DFT results

Mo4ReS6Te4 (space group R3m) | DFT (LDA) (remark: doubtful: it includes the strain energy of another functional's geometry) | ΔE_f: -0.62 eV per atom
orthorhombic MgHfPd2 (space group #65) | DFT-r2SCAN | ΔE_f: -0.71 eV per atom
hexagonal Sc3SnC2 (space group #194) | rMS-RPBEl | ΔE_f: -0.59 eV per atom
rhombohedral Cd3HgS2Te2 (space group #160) | DFT-r2SCAN | ΔE_f: -0.53 eV per atom
triclinic BiPbF7 (space group #2) | DFT-HSE06 (remark: doubtful: it includes the strain energy of another functional's geometry) | ΔE_f: -2.07 eV per atom
Co2PtMn (space group Pmmm) | DFT-r2SCAN | ΔE_f: -0.03 eV per atom
orthorhombic AlGaS2Se (space group #36) | r2SCAN+D3(BJ) | ΔE_f: -1.01 eV per atom
hexagonal YCoGe (space group #194) | DFT-PBEsol | ΔE_f: -0.64 eV per atom
cubic As2Ir2O7 (space group #227) | MS1 | ΔE_f: -0.75 eV per atom
Ta4MoTe10 (space group R3m) | N12 (remark: doubtful: it includes the strain energy of another functional's geometry) | ΔE_f: -0.37 eV per atom
tetragonal W5As4 (space group #87) | PET-OMAD-S (machine-learned potential) | ΔE_f: -0.03 eV per atom
V2MoZrN4 (space group P-6m2) | DFT (LDA) (remark: doubtful: it includes the strain energy of another functional's geometry) | ΔE_f: -1.36 eV per atom
tetragonal Ti8AgAuGa6 (space group #139) | DFT-r2SCAN | ΔE_f: -0.45 eV per atom
monoclinic Pd2Ge2TeSe (space group #4) | PET-OMat-S (machine-learned potential) | ΔE_f: -0.34 eV per atom
rhombohedral CdSiF6 (space group #148) | DFT-PBEsol | ΔE_f: -2.78 eV per atom
K2Ag2TiSe4 (space group C222) | DFT-r2SCAN | ΔE_f: -1.07 eV per atom